First-principles data

L12 AuCu3 (Pm-3m) by mBEEF -> D(E) averaged from about 0.4 eV below to about 0.4 eV above EF 0.282 states/eV per atom
TiWCo3Al3 (P-4m2), Hf substituting for W, 1 in 4 by DFT-PBEsol -> D(E) averaged from about 0.4 eV below to about 0.4 eV above EF 1.038 states/eV per atom, total spin magnetic moment of the cell 0.000 Bohr magnetons, largest on-site spin moment 0.000 Bohr magnetons, spin polarization ratio near the Fermi energy 0.40 %